First-principles data

[WC] D023-ZrGa3 (I4/mmm), (100) surface, 8.0 Å film: density of states within about 0.2 eV of the Fermi level = 0.353 states/eV per atom
[DFT (PBE)] Zr2CN (P4/mmm), (110) surface, 4.7 Å film: mean distance to the nearest neighbour = 2.214 Å, distance between the film's outermost nuclei = 2.330 Å, shortest distance between two atoms = 2.179 Å
[AM05] B1 CdO(001) slab, 7.1 Å thick (remark: doubtful): density of states within about 0.2 eV of the Fermi level = 0.063 states/eV per atom
[DFT (PBEsol)] Nb8As5P3 (P1) (remark: doubtful: it includes the strain energy of another functional's geometry): energy of mixing from NbP and NbAs in the I41md structure = 12.74 meV/atom
[DFT (PBEsol)] Sc2GaN3 (I4/mmm), (001) surface, 6.6 Å film: electron affinity = 2.58 eV
[r2SCAN+D4] orthorhombic BaCeO3(001) slab (Pnma, No. 62), 12.4 Å thick: ionization potential = 5.32 eV
[PET-MAD-S 1.6+D3(BJ) (machine-learned potential)] Cd3Zn2S3Se2 (R3m, No. 160): lowest optical phonon at the zone centre (negative if imaginary) = 27.05 cm⁻¹
[DFT-LDA] Hf4CN3 (Pm-3m, No. 221): elastic Debye temperature = 544.5 K
[HSE06 hybrid DFT] ordered AlP0.5As0.5 (P3m1, No. 156): computed smallest direct gap = 2.627 eV
[HSE06@PBE] ordered W0.25Mo0.75S2 (Pm, No. 6): computed band gap = 1.27 eV
[DFT (PBEsol)] Fe2PtNi(110) slab (Pmmm, No. 47), 6.3 Å thick: mean distance to the nearest neighbour = 2.483 Å, distance between the film's outermost nuclei = 4.287 Å, shortest distance between two atoms = 2.445 Å
[DFT (PBE)] GeSc2SeTe3 (Imm2, No. 44): volume = 27.9 Å³ per atom